r²SCAN+U run on FeMoF6 (P2/c) finished: largest local moment = 4.08 μB, magnetic polarization J = 0.15 T, energy of the lowest non-ferromagnetic order relative to the ferromagnetic state = -56 meV per magnetic atom
AFQMC on cohesion (with the RPA's size correction) run on TlAg₂AsS₄ (#121) finished: E_coh (AFQMC) = 3.15 eV atom⁻¹, ratio of the correlation contribution to the total cohesive energy = 55 %
DFT-r2SCAN run on HfMnAs (#62), (112) surface plane finished: surface formation energy = 1.50 J/m2
r²SCAN+D4 run on ScOBr (scandium oxybromide) (#166), (0001) surface plane finished: surface formation energy = 0.10 J/m2
r²SCAN+rVV10 run on WSe₂ (tungsten diselenide) (#157) finished: magnetic moment = 0.00 μ_B/atom
DFT-r2SCAN run on Li₄Be₃O₅ (#44) finished: calculated band gap = 6.62 eV
DFT-r2SCAN run on Ti₅Fe₈Ge₃ (#221) finished: magnetic moment = 0.00 μ_B/atom
optB86b-vdW run on AuSe₃ (#13) finished: magnetic moment = 0.00 μ_B/atom
DFT-r2SCAN run on YGa₃O₆ (#14) finished: atomic volume = 10.6 Å^3/atom
DFT-r2SCAN run on Nb₅Co₄Ge (#12) finished: atomic volume = 14.5 Å^3/atom
r²SCAN+DMFT at 600 K with a fixed double counting run on CoS (cobalt(II) sulfide) (#186), double counting: fixed, bands: r2scan, kelvin: 600 finished: magnetic-ion contribution to the states at the poorer edge of the DMFT gap (0 if there is no gap or a wide band sets it) = 0.00 %
r²SCAN+rVV10 run on Bi₂MoO₅ (#14) finished: magnetic moment = 0.00 μ_B/atom